Simulation summary

At the LDA level, a sheet of SnSb2Se2Te2 (R3m, no. 160) (2-layer stack) (remark: doubtful) shows a work function of 4.36 eV.
According to r2SCAN, the (110) facet of FeCo3B2 (Fmm2, no. 42) (thickness t = 7.3 Å) has a work function of 4.48 eV.
According to PBE, the (001) surface of PdAu (P2/m) (18.4 Å film) has a work function of 5.33 eV.
At the PBEsol level, the (110) facet of CuGaAl (F-43m, no. 216) (thickness t = 10.1 Å) shows a work function of 4.63 eV.
According to LDA, the (010) facet of ordered NbAs0.5P0.5 (Imm2, no. 44) (thickness t = 6.9 Å) has a work function of 4.86 eV.
At the PBE level, a sheet of TaSnSe4 (C2/m) (2 layers) shows a work function of 5.40 eV.
According to PBE, the (100) facet of Ru2NiAl3 (Cmmm, no. 65) (thickness t = 4.1 Å) has a work function of 4.84 eV.
At the PBE level, the (11-20) surface of Sc2Al (P63/mmc) (9.8 Å film) shows a work function of 3.70 eV.
At the PBEsol level, the (001) facet of NbWTi2O8 (Immm, no. 71) (thickness t = 3.4 Å) shows a work function of 4.84 eV.
According to r2SCAN, the (010) facet of ordered W0.6Mo0.4 (Fmmm, no. 69) (thickness t = 6.7 Å) has a work function of 4.86 eV.
At the PBE level, the (11-20) surface of GeSiCSn (R3m) (5.7 Å film) shows a work function of 4.77 eV.
At the PBEsol level, the (100) facet of AgCuAl (Imm2, no. 44) (thickness t = 9.1 Å) shows a work function of 4.38 eV.
At the PBEsol level, the (10-10) facet of ScCuSi (P-62m, no. 189) (thickness t = 5.5 Å) shows a work function of 3.35 eV.
At the WC level, the (001) facet of W2MoSi6 (Fmmm, no. 69) (thickness t = 20.4 Å) shows a work function of 4.35 eV.
According to LDA, a (110) film of AuPt (~8 Å thick, outermost Au replaced by Ti) has a work function of 4.83 eV.
As measured, Sr (phase not stated) has a work function of 2.59 eV (relatively uncertain value, thermionic emission). At the r2SCAN+D4 level, the (10-10) facet of hexagonal close-packed strontium (thickness t = 7.2 Å) shows a work function of 2.55 eV.
According to PBEsol, the (110) facet of In3AsP2 (P4mm, no. 99) (thickness t = 11.3 Å) has a work function of 4.28 eV.
According to PBE, the (110) facet of HfTaC2 (P4/mmm, no. 123) (thickness t = 6.8 Å) has a work function of 3.33 eV.
At the PBEsol level, the (101) facet of CoNiSi4 (P4/mmm, no. 123) (thickness t = 6.2 Å) shows a work function of 5.06 eV.
At the PBE+D3(BJ) level, a (100) film of BiAs (about 11 Å thick, with Sb for the outermost As) shows a work function of 4.04 eV.
At the PBE level, the (110) facet of L10 NiFe (P4/mmm, no. 123) (thickness t = 8.9 Å) shows a work function of 4.56 eV.
At the PBE level, the (100) surface of WMoSi4 (C2/m) (4.1 Å film) shows a work function of 4.71 eV.
As measured, TaC (Fm-3m) has a work function of 3.7 eV (approximate, in vacuum). According to r2SCAN, the (110) surface of TaC (F-43m) (3.4 Å film) has a work function of 4.43 eV.
According to PBEsol, a (001) film of ZrSi2 (about 9 Å thick, with Ti for the outermost Zr) has a work function of 4.65 eV.